Relaxed structures from a DFT study of MoO2(acac)2 adsorbed on Mo(110) precovered with 14.3 Al per nm²

They can include metastable forms and reference structures, such as a clean host or a free molecule. Learned potentials proposed many of the starting structures, and made any amorphous part.

A slab (Al25C10H14Mo101O6, net moment 1.1 μB), relaxed in rev-vdW-DF2 with the first 50 atoms held:
156
Lattice="13.6343 0 0 -4.5448 12.8545 0 0 0 30" pbc="T T F"
Mo 0 0 6
Mo 2.727 0 6
Mo 5.454 0 6
Mo 8.181 0 6
Mo 10.907 0 6
Mo -0.909 2.571 6
Mo 1.818 2.571 6
Mo 4.545 2.571 6
Mo 7.272 2.571 6
Mo 9.998 2.571 6
Mo -1.818 5.142 6
Mo 0.909 5.142 6
Mo 3.636 5.142 6
Mo 6.363 5.142 6
Mo 9.089 5.142 6
Mo -2.727 7.713 6
Mo 0 7.713 6
Mo 2.727 7.713 6
Mo 5.454 7.713 6
Mo 8.181 7.713 6
Mo -3.636 10.284 6
Mo -0.909 10.284 6
Mo 1.818 10.284 6
Mo 4.545 10.284 6
Mo 7.272 10.284 6
Mo 0.909 1.286 8.226
Mo 3.636 1.286 8.226
Mo 6.363 1.286 8.226
Mo 9.089 1.286 8.226
Mo 11.816 1.286 8.226
Mo 0 3.856 8.226
Mo 2.727 3.856 8.226
Mo 5.454 3.856 8.226
Mo 8.181 3.856 8.226
Mo 10.907 3.856 8.226
Mo -0.909 6.427 8.226
Mo 1.818 6.427 8.226
Mo 4.545 6.427 8.226
Mo 7.272 6.427 8.226
Mo 9.999 6.427 8.226
Mo -1.818 8.998 8.226
Mo 0.909 8.998 8.226
Mo 3.636 8.998 8.226
Mo 6.363 8.998 8.226
Mo 9.089 8.998 8.226
Mo -2.727 11.569 8.226
Mo 0 11.569 8.226
Mo 2.727 11.569 8.226
Mo 5.454 11.569 8.226
Mo 8.181 11.569 8.226
Mo 3.633 5.14 10.435
Mo 6.363 5.136 10.424
Mo 9.1 5.133 10.443
Mo 11.817 5.136 10.444
Mo 0.908 5.152 10.426
Mo -0.02 7.734 10.421
Mo 2.715 7.721 10.414
Mo 5.442 7.704 10.427
Mo 8.174 7.704 10.438
Mo 10.887 7.724 10.444
Mo -0.937 10.304 10.438
Mo 1.794 10.302 10.426
Mo 4.53 10.288 10.429
Mo 7.257 10.264 10.435
Mo 9.982 10.284 10.443
Mo 0.004 0.007 10.455
Mo 2.735 0.016 10.455
Mo 5.445 0.025 10.47
Mo 8.194 0.01 10.466
Mo 10.913 0.001 10.461
Mo -0.903 2.575 10.451
Mo 1.835 2.573 10.474
Mo 4.555 2.571 10.469
Mo 7.287 2.561 10.463
Mo 10.017 2.561 10.473
Mo 0.948 1.323 12.624
Mo 8.207 3.842 12.645
Mo 5.468 3.858 12.649
Mo 4.526 6.423 12.636
Mo 7.261 6.411 12.617
Mo 9.989 6.398 12.644
Mo -0.924 6.483 12.598
Mo 1.801 6.48 12.593
Mo 6.296 8.945 12.61
Mo -1.858 9.023 12.639
Mo 0.87 9.027 12.626
Mo 3.587 8.994 12.612
Mo 8.121 11.479 12.621
Mo -0.031 11.587 12.625
Mo 2.69 11.566 12.638
Mo 6.411 1.308 12.717
Mo 9.137 1.269 12.716
Mo 11.851 1.268 12.742
Mo 10.959 3.835 12.69
Mo 0.036 3.91 12.676
Mo 2.738 3.881 12.665
Mo 9.068 8.957 12.715
Mo 5.409 11.523 12.657
Mo -2.757 11.588 12.68
Mo 3.662 1.299 12.808
Al 9.102 12.738 14.593
Al 6.865 4.856 14.837
Al -1.328 5.078 14.816
Al 1.409 5.066 14.832
Al 3.08 7.447 14.828
Al -2.417 7.534 14.826
Al 0.324 7.514 14.833
Al 7.487 9.833 14.825
Al 1.034 12.595 14.837
Al 6.479 12.562 14.79
Al -0.065 2.584 14.93
Al 9.59 4.79 14.887
Al 4.138 4.895 14.896
Al 8.529 7.288 14.904
Al 5.831 7.41 14.877
Al 4.768 9.944 14.854
Al 2.102 10.04 14.851
Al -0.598 10.075 14.851
Al -3.347 10.151 14.85
Al 3.774 12.528 14.873
Al -1.756 12.582 14.934
Al 8.103 2.412 15.036
Al 5.409 2.461 15.077
Al 2.776 2.564 15.057
Al 10.872 2.423 15.159
O 1.33 2.439 16.089
O 7.87 12.337 16.128
O 12.336 2.277 16.248
C 8.03 10.882 16.53
C 9.545 10.69 16.692
O -2.504 12.686 16.674
Mo 0.251 0.914 17.054
H 9.689 9.765 17.283
C -3.403 11.848 17.421
H 6.173 10.918 17.668
C 7.228 10.623 17.793
H 7.248 9.541 18.003
O 12.457 0.68 18.537
O 1.407 1.82 18.544
H -2.075 10.667 18.643
H 7.639 11.162 18.66
C -2.799 11.495 18.76
H -2.273 12.354 19.197
H -3.584 11.159 19.454
C 12.366 1.31 19.655
H 10.257 1.599 19.693
C 1.031 2.25 19.691
H 2.411 3.866 19.86
C -0.251 2.072 20.24
C 11.035 1.161 20.337
H 10.794 0.093 20.446
C 2.086 2.999 20.455
H 2.969 2.354 20.583
H -0.454 2.527 21.208
H 11.01 1.647 21.319
H 1.734 3.337 21.436

A slab (Al25C10H14Mo101O6, net moment 1 μB), relaxed in rev-vdW-DF2 with the first 50 atoms held:
156
Lattice="13.6343 0 0 -4.5448 12.8545 0 0 0 30" pbc="T T F"
Mo 0 0 6
Mo 2.727 0 6
Mo 5.454 0 6
Mo 8.181 0 6
Mo 10.907 0 6
Mo -0.909 2.571 6
Mo 1.818 2.571 6
Mo 4.545 2.571 6
Mo 7.272 2.571 6
Mo 9.998 2.571 6
Mo -1.818 5.142 6
Mo 0.909 5.142 6
Mo 3.636 5.142 6
Mo 6.363 5.142 6
Mo 9.089 5.142 6
Mo -2.727 7.713 6
Mo 0 7.713 6
Mo 2.727 7.713 6
Mo 5.454 7.713 6
Mo 8.181 7.713 6
Mo -3.636 10.284 6
Mo -0.909 10.284 6
Mo 1.818 10.284 6
Mo 4.545 10.284 6
Mo 7.272 10.284 6
Mo 0.909 1.286 8.226
Mo 3.636 1.286 8.226
Mo 6.363 1.286 8.226
Mo 9.089 1.286 8.226
Mo 11.816 1.286 8.226
Mo 0 3.856 8.226
Mo 2.727 3.856 8.226
Mo 5.454 3.856 8.226
Mo 8.181 3.856 8.226
Mo 10.907 3.856 8.226
Mo -0.909 6.427 8.226
Mo 1.818 6.427 8.226
Mo 4.545 6.427 8.226
Mo 7.272 6.427 8.226
Mo 9.999 6.427 8.226
Mo -1.818 8.998 8.226
Mo 0.909 8.998 8.226
Mo 3.636 8.998 8.226
Mo 6.363 8.998 8.226
Mo 9.089 8.998 8.226
Mo -2.727 11.569 8.226
Mo 0 11.569 8.226
Mo 2.727 11.569 8.226
Mo 5.454 11.569 8.226
Mo 8.181 11.569 8.226
Mo 5.448 0.002 10.442
Mo 1.803 2.586 10.444
Mo 4.523 2.589 10.43
Mo 7.27 2.569 10.431
Mo 9.989 2.571 10.449
Mo 12.715 2.574 10.446
Mo 3.627 5.149 10.447
Mo 6.361 5.146 10.444
Mo 0.909 5.161 10.448
Mo -2.722 7.699 10.446
Mo -0.005 7.721 10.434
Mo 2.723 7.72 10.435
Mo 5.443 7.704 10.428
Mo 8.18 7.696 10.441
Mo -3.639 10.29 10.444
Mo -0.91 10.306 10.438
Mo 1.825 10.307 10.436
Mo 4.548 10.296 10.446
Mo 7.269 10.282 10.442
Mo -4.54 12.842 10.448
Mo 2.718 0.003 10.451
Mo 8.184 -0.001 10.454
Mo 9.104 5.135 10.459
Mo 11.812 5.142 10.461
Mo 6.361 12.847 10.469
Mo 11.808 1.242 12.609
Mo 3.61 1.306 12.613
Mo 6.335 1.295 12.608
Mo 8.137 3.829 12.61
Mo 0.006 3.913 12.633
Mo 5.421 3.861 12.63
Mo 1.84 6.477 12.646
Mo -1.833 9.017 12.602
Mo 0.888 9.032 12.603
Mo 3.622 9.014 12.643
Mo 6.327 8.974 12.601
Mo 9.064 8.953 12.603
Mo 0.895 1.268 12.679
Mo 9.086 1.265 12.692
Mo 10.884 3.794 12.737
Mo 2.698 3.855 12.71
Mo 4.544 6.425 12.656
Mo 7.287 6.402 12.678
Mo 10.037 6.411 12.687
Mo -0.884 6.451 12.719
Mo 8.198 11.519 12.709
Mo -2.709 11.576 12.683
Mo 0.02 11.616 12.684
Mo 2.74 11.585 12.674
Mo 5.469 11.58 12.701
Al -0.627 2.425 14.619
Al 4.859 2.316 14.819
Al 7.598 2.26 14.81
Al 9.222 4.866 14.79
Al -1.676 4.994 14.826
Al 1.182 5.05 14.81
Al 7.451 9.858 14.829
Al -3.494 10.002 14.774
Al 2.024 10.027 14.81
Al -0.751 10.103 14.798
Al 2.065 2.3 14.898
Al 6.598 4.827 14.871
Al 3.942 4.896 14.895
Al 3.149 7.499 14.916
Al 5.877 7.497 14.857
Al 8.66 7.481 14.922
Al -2.253 7.662 14.891
Al 0.448 7.678 14.891
Al 4.763 10.049 14.856
Al 7.206 12.52 14.953
Al -3.727 12.678 14.993
Al 1.62 12.709 14.965
Al -1.101 12.786 15.014
Al 10.39 2.323 15.063
Al 4.4 12.731 15.073
O 10.536 0.62 15.921
O 0.427 2.734 16.175
O 8.574 12.776 16.21
C 0.427 4.204 16.562
C -1.048 4.598 16.724
O 10.68 2.953 16.938
Mo 12.197 1.556 17.117
H -1.058 5.584 17.229
C 11.762 3.619 17.548
H 2.294 3.984 17.661
C 1.27 4.361 17.815
H 1.345 5.432 18.061
O 10.997 0.57 18.458
O 0.034 1.516 18.551
H 0.832 3.824 18.671
H 10.815 4.985 18.922
C 11.407 4.051 18.951
H 10.812 3.284 19.466
H -1.316 4.251 19.533
C 11.34 0.011 19.566
H 2.146 0.339 19.636
C 0.067 0.799 19.62
H 5.371 11.279 19.571
C 12.619 0.075 20.14
C 5.694 12.095 20.236
C 1.4 0.785 20.312
H 4.824 12.751 20.381
H 1.725 1.817 20.508
H 8.237 12.383 21.067
H 6.005 11.677 21.2
H 1.377 0.22 21.25

A slab (Al25C10H14Mo101O6, net moment 1.6 μB), relaxed in rev-vdW-DF2 with the first 50 atoms held:
156
Lattice="13.6343 0 0 -4.5448 12.8545 0 0 0 30" pbc="T T F"
Mo 0 0 6
Mo 2.727 0 6
Mo 5.454 0 6
Mo 8.181 0 6
Mo 10.907 0 6
Mo -0.909 2.571 6
Mo 1.818 2.571 6
Mo 4.545 2.571 6
Mo 7.272 2.571 6
Mo 9.998 2.571 6
Mo -1.818 5.142 6
Mo 0.909 5.142 6
Mo 3.636 5.142 6
Mo 6.363 5.142 6
Mo 9.089 5.142 6
Mo -2.727 7.713 6
Mo 0 7.713 6
Mo 2.727 7.713 6
Mo 5.454 7.713 6
Mo 8.181 7.713 6
Mo -3.636 10.284 6
Mo -0.909 10.284 6
Mo 1.818 10.284 6
Mo 4.545 10.284 6
Mo 7.272 10.284 6
Mo 0.909 1.286 8.226
Mo 3.636 1.286 8.226
Mo 6.363 1.286 8.226
Mo 9.089 1.286 8.226
Mo 11.816 1.286 8.226
Mo 0 3.856 8.226
Mo 2.727 3.856 8.226
Mo 5.454 3.856 8.226
Mo 8.181 3.856 8.226
Mo 10.907 3.856 8.226
Mo -0.909 6.427 8.226
Mo 1.818 6.427 8.226
Mo 4.545 6.427 8.226
Mo 7.272 6.427 8.226
Mo 9.999 6.427 8.226
Mo -1.818 8.998 8.226
Mo 0.909 8.998 8.226
Mo 3.636 8.998 8.226
Mo 6.363 8.998 8.226
Mo 9.089 8.998 8.226
Mo -2.727 11.569 8.226
Mo 0 11.569 8.226
Mo 2.727 11.569 8.226
Mo 5.454 11.569 8.226
Mo 8.181 11.569 8.226
Mo 2.724 0.016 10.425
Mo 5.444 0.002 10.432
Mo 13.624 0.004 10.424
Mo -0.913 2.581 10.447
Mo 4.544 2.583 10.45
Mo 7.268 2.577 10.444
Mo 9.994 2.572 10.446
Mo 3.63 5.141 10.444
Mo -0.007 7.726 10.441
Mo 2.721 7.721 10.434
Mo 5.458 7.714 10.438
Mo -0.91 10.295 10.44
Mo 1.814 10.284 10.443
Mo 4.54 10.281 10.442
Mo 9.991 10.28 10.441
Mo 3.618 12.848 10.421
Mo 6.356 12.847 10.428
Mo 1.81 2.591 10.452
Mo 0.9 5.149 10.461
Mo 6.369 5.142 10.458
Mo 9.089 5.132 10.466
Mo 11.813 5.146 10.471
Mo -2.731 7.722 10.452
Mo 8.188 7.71 10.468
Mo 7.283 10.274 10.453
Mo 11.787 1.236 12.619
Mo 0.873 1.309 12.62
Mo 3.615 1.293 12.65
Mo 6.338 1.301 12.637
Mo 9.046 1.252 12.594
Mo 1.801 6.442 12.639
Mo 4.523 6.432 12.618
Mo -1.812 9.048 12.633
Mo 6.364 8.995 12.636
Mo -2.74 11.626 12.594
Mo 2.707 11.563 12.647
Mo 5.448 11.556 12.635
Mo 8.184 3.834 12.701
Mo 10.924 3.801 12.694
Mo 0.007 3.886 12.709
Mo 2.745 3.877 12.697
Mo 5.457 3.872 12.666
Mo -0.923 6.441 12.678
Mo 7.27 6.401 12.682
Mo 10.022 6.422 12.72
Mo 0.902 9 12.655
Mo 3.635 9.003 12.656
Mo 9.103 8.98 12.737
Mo -0.011 11.569 12.657
Mo 8.181 11.551 12.654
Al 10.241 2.091 14.814
Al -0.712 2.317 14.805
Al 3.1 7.415 14.843
Al 5.814 7.405 14.808
Al -2.333 7.63 14.796
Al -3.218 10.258 14.791
Al 7.556 2.247 14.874
Al 2.065 2.259 14.854
Al 4.829 2.312 14.85
Al 9.746 4.76 14.88
Al 4.249 4.965 14.941
Al 0.39 7.419 14.916
Al 7.687 9.926 14.898
Al -0.5 9.98 14.912
Al 2.232 10.016 14.884
Al 4.973 10.009 14.885
Al 6.773 12.473 14.899
Al -1.436 12.554 14.877
Al 1.308 12.614 14.86
Al 4.047 12.58 14.854
Al -4.166 12.723 14.857
Al 1.52 4.947 14.984
Al 6.97 4.889 15.022
Al -1.164 5.033 14.982
Al 8.582 7.268 14.969
O 8.489 5.587 16.002
O 11.083 5.039 16.137
O 10.096 7.592 16.298
Mo 9.889 5.905 17.608
C 9.952 8.046 17.741
H -2.552 9.883 17.806
H -1.548 8.402 17.862
H 8.334 9.579 18.039
H 9.918 1.397 18.056
C 8.601 8.519 18.053
C -2.499 8.847 18.188
H 5.682 7.177 18.339
O 9.632 4.04 18.422
C 7.767 7.561 18.569
H 0.611 5.697 18.668
O -2.059 5.988 18.745
O 8.242 6.325 18.701
C 10.546 3.254 18.882
H 6.06 8.828 18.911
C 6.349 7.772 18.986
C 10.127 1.826 19.052
C -1.338 4.992 19.147
C 11.846 3.666 19.205
H -2.501 8.889 19.287
H 10.895 1.221 19.546
H 9.186 1.782 19.62
H 12.54 2.911 19.573
C 0.058 5.353 19.558
H 0.593 4.506 20.003
H 6.201 7.419 20.017
H 0.033 6.192 20.268

A slab (Al25C10H14Mo101O6), relaxed in rev-vdW-DF2 with the first 50 atoms held:
156
Lattice="13.6343 0 0 -4.5448 12.8545 0 0 0 30" pbc="T T F"
Mo 0 0 6
Mo 2.727 0 6
Mo 5.454 0 6
Mo 8.181 0 6
Mo 10.907 0 6
Mo -0.909 2.571 6
Mo 1.818 2.571 6
Mo 4.545 2.571 6
Mo 7.272 2.571 6
Mo 9.998 2.571 6
Mo -1.818 5.142 6
Mo 0.909 5.142 6
Mo 3.636 5.142 6
Mo 6.363 5.142 6
Mo 9.089 5.142 6
Mo -2.727 7.713 6
Mo 0 7.713 6
Mo 2.727 7.713 6
Mo 5.454 7.713 6
Mo 8.181 7.713 6
Mo -3.636 10.284 6
Mo -0.909 10.284 6
Mo 1.818 10.284 6
Mo 4.545 10.284 6
Mo 7.272 10.284 6
Mo 0.909 1.286 8.226
Mo 3.636 1.286 8.226
Mo 6.363 1.286 8.226
Mo 9.089 1.286 8.226
Mo 11.816 1.286 8.226
Mo 0 3.856 8.226
Mo 2.727 3.856 8.226
Mo 5.454 3.856 8.226
Mo 8.181 3.856 8.226
Mo 10.907 3.856 8.226
Mo -0.909 6.427 8.226
Mo 1.818 6.427 8.226
Mo 4.545 6.427 8.226
Mo 7.272 6.427 8.226
Mo 9.999 6.427 8.226
Mo -1.818 8.998 8.226
Mo 0.909 8.998 8.226
Mo 3.636 8.998 8.226
Mo 6.363 8.998 8.226
Mo 9.089 8.998 8.226
Mo -2.727 11.569 8.226
Mo 0 11.569 8.226
Mo 2.727 11.569 8.226
Mo 5.454 11.569 8.226
Mo 8.181 11.569 8.226
Mo 2.721 0.001 10.441
Mo 5.451 0.015 10.433
Mo 8.181 0.016 10.432
Mo 10.908 0.006 10.44
Mo 4.529 2.579 10.443
Mo 7.262 2.575 10.443
Mo 9.988 2.569 10.436
Mo 12.718 2.559 10.441
Mo -1.816 5.142 10.445
Mo 9.075 5.146 10.423
Mo 3.618 5.159 10.45
Mo 6.343 5.161 10.434
Mo 5.45 7.722 10.447
Mo 8.18 7.718 10.442
Mo -3.63 10.271 10.446
Mo 1.815 10.289 10.439
Mo 4.547 10.293 10.437
Mo 7.272 10.279 10.434
Mo 9.09 12.85 10.435
Mo 1.803 2.57 10.453
Mo 0.899 5.141 10.463
Mo -2.714 7.709 10.459
Mo 0.006 7.711 10.476
Mo 2.725 7.721 10.463
Mo -0.898 10.271 10.454
Mo 3.641 1.278 12.643
Mo 11.795 1.273 12.624
Mo 10.852 3.848 12.602
Mo 5.426 3.885 12.61
Mo 8.142 3.866 12.63
Mo 7.252 6.435 12.64
Mo 9.966 6.403 12.622
Mo 3.655 9.044 12.635
Mo -2.732 11.543 12.628
Mo -0.003 11.588 12.623
Mo 2.72 11.614 12.608
Mo 8.175 11.57 12.63
Mo 0.919 1.254 12.687
Mo 6.365 1.324 12.664
Mo 9.107 1.308 12.683
Mo -0.047 3.805 12.68
Mo 2.712 3.846 12.689
Mo -0.918 6.393 12.715
Mo 1.805 6.413 12.723
Mo 4.526 6.439 12.707
Mo -1.774 8.982 12.697
Mo 0.955 9.013 12.725
Mo 6.38 9.007 12.651
Mo 9.113 8.986 12.67
Mo 5.445 11.562 12.652
Al -1.563 4.784 14.837
Al 1.169 4.763 14.838
Al 9.383 4.838 14.842
Al -2.49 7.381 14.819
Al 3.084 7.637 14.792
Al -1.528 12.547 14.846
Al 6.723 12.588 14.84
Al 1.204 12.666 14.821
Al -0.39 2.23 14.899
Al 2.39 2.254 14.866
Al 7.779 2.345 14.927
Al 10.535 2.348 14.924
Al 5.039 2.445 14.894
Al 3.875 4.91 14.865
Al 6.635 4.867 14.853
Al 8.497 7.417 14.869
Al 0.266 7.528 14.859
Al 5.836 7.452 14.887
Al -3.138 10.016 14.918
Al 5.006 10.015 14.926
Al 7.741 10.044 14.874
Al -0.397 10.169 14.901
Al 2.316 10.232 14.89
Al -4.209 12.486 14.877
Al 3.963 12.555 14.851
O 1.126 2.995 15.97
O 2.485 5.303 16.237
O -0.217 5.031 16.34
C 2.433 6.785 16.557
C 0.956 7.101 16.803
C 0.113 5.994 17.355
H 0.872 8 17.434
H 4.355 6.678 17.574
Mo 1.006 4.013 17.752
C 3.334 7.056 17.75
H -1.574 7.253 17.821
H 3.412 8.146 17.897
H 5.276 2.39 18.009
O 2.673 2.989 18.169
C -1.04 6.378 18.238
H -1.753 5.55 18.35
O -0.304 3.168 18.411
H 2.941 6.612 18.675
H 4.349 1.085 18.75
C 4.721 2.107 18.923
C 3.576 3.044 19.109
H -0.658 6.651 19.233
O 1.482 5.011 19.509
H 5.407 2.118 19.778
C 3.481 3.908 20.198
C 2.428 4.815 20.37
H 4.257 3.865 20.96
H 2.455 6.74 21.293
C 2.35 5.684 21.589
H 1.357 5.579 22.052
H 3.126 5.438 22.323

A slab (Al25Mo100), relaxed in rev-vdW-DF2 with the first 50 atoms held:
125
Lattice="13.6343 0 0 -4.5448 12.8545 0 0 0 30" pbc="T T F"
Mo 0 0 6
Mo 2.727 0 6
Mo 5.454 0 6
Mo 8.181 0 6
Mo 10.907 0 6
Mo -0.909 2.571 6
Mo 1.818 2.571 6
Mo 4.545 2.571 6
Mo 7.272 2.571 6
Mo 9.998 2.571 6
Mo -1.818 5.142 6
Mo 0.909 5.142 6
Mo 3.636 5.142 6
Mo 6.363 5.142 6
Mo 9.089 5.142 6
Mo -2.727 7.713 6
Mo 0 7.713 6
Mo 2.727 7.713 6
Mo 5.454 7.713 6
Mo 8.181 7.713 6
Mo -3.636 10.284 6
Mo -0.909 10.284 6
Mo 1.818 10.284 6
Mo 4.545 10.284 6
Mo 7.272 10.284 6
Mo 0.909 1.286 8.226
Mo 3.636 1.286 8.226
Mo 6.363 1.286 8.226
Mo 9.089 1.286 8.226
Mo 11.816 1.286 8.226
Mo 0 3.856 8.226
Mo 2.727 3.856 8.226
Mo 5.454 3.856 8.226
Mo 8.181 3.856 8.226
Mo 10.907 3.856 8.226
Mo -0.909 6.427 8.226
Mo 1.818 6.427 8.226
Mo 4.545 6.427 8.226
Mo 7.272 6.427 8.226
Mo 9.999 6.427 8.226
Mo -1.818 8.998 8.226
Mo 0.909 8.998 8.226
Mo 3.636 8.998 8.226
Mo 6.363 8.998 8.226
Mo 9.089 8.998 8.226
Mo -2.727 11.569 8.226
Mo 0 11.569 8.226
Mo 2.727 11.569 8.226
Mo 5.454 11.569 8.226
Mo 8.181 11.569 8.226
Mo 2.723 0.004 10.444
Mo 5.45 0.004 10.444
Mo 8.177 0.004 10.444
Mo 10.904 0.003 10.444
Mo 13.63 0.004 10.444
Mo 1.814 2.573 10.445
Mo 4.541 2.573 10.446
Mo 7.268 2.573 10.445
Mo 9.995 2.573 10.445
Mo 12.721 2.573 10.446
Mo 0.905 5.145 10.443
Mo 3.632 5.145 10.443
Mo 6.359 5.145 10.443
Mo 9.085 5.145 10.443
Mo 11.812 5.145 10.443
Mo -0.003 7.716 10.445
Mo 2.723 7.716 10.445
Mo 5.45 7.715 10.445
Mo 8.177 7.716 10.445
Mo 10.903 7.715 10.445
Mo -0.913 10.287 10.444
Mo 1.814 10.286 10.444
Mo 4.54 10.286 10.444
Mo 7.268 10.287 10.444
Mo 9.994 10.286 10.444
Mo 0.906 1.289 12.658
Mo 3.633 1.289 12.659
Mo 6.36 1.288 12.658
Mo 9.087 1.289 12.658
Mo 11.814 1.288 12.659
Mo -0.007 3.86 12.652
Mo 2.72 3.86 12.652
Mo 5.447 3.86 12.653
Mo 8.173 3.859 12.652
Mo 10.9 3.859 12.653
Mo -0.914 6.431 12.655
Mo 1.813 6.43 12.656
Mo 4.54 6.43 12.655
Mo 7.266 6.43 12.656
Mo 9.993 6.429 12.656
Mo -1.823 9.002 12.655
Mo 0.905 9.001 12.656
Mo 3.631 9.002 12.656
Mo 6.357 9.001 12.655
Mo 9.085 9.001 12.657
Mo -2.735 11.573 12.652
Mo -0.008 11.572 12.652
Mo 2.718 11.572 12.651
Mo 5.446 11.572 12.651
Mo 8.172 11.572 12.652
Al -0.489 2.292 14.89
Al 2.237 2.288 14.89
Al 4.964 2.289 14.891
Al 7.691 2.29 14.89
Al 10.418 2.286 14.891
Al 1.307 4.85 14.883
Al 9.488 4.849 14.883
Al -1.419 4.854 14.88
Al 4.033 4.851 14.882
Al 6.761 4.852 14.883
Al -2.321 7.428 14.886
Al 0.406 7.424 14.887
Al 3.133 7.426 14.886
Al 5.86 7.426 14.886
Al 8.586 7.423 14.889
Al -3.223 10.002 14.886
Al -0.495 9.997 14.888
Al 2.232 10 14.887
Al 4.958 10 14.886
Al 7.685 9.996 14.886
Al -4.154 12.564 14.88
Al -1.427 12.561 14.881
Al 1.3 12.562 14.881
Al 4.027 12.562 14.879
Al 6.754 12.559 14.882
